Simulation summary

Task: estimate the DFT-PBE result for TiPd<sub>2</sub>Zn intermetallic in P4/mmm, #123 (remark: doubtful: the k-mesh, or the interpolation on it, may be too coarse).
Answer: DOS within ~0.2 eV of E<sub>F</sub> 0.948 states/eV per atom and average Fermi velocity 2.642 10⁵ m/s

Task: estimate the DFT-PBEsol result for Ge1 Ir3 Pt1 Si3 in Pm, #6.
Answer: DOS within ~0.2 eV of E<sub>F</sub> 0.253 states/eV per atom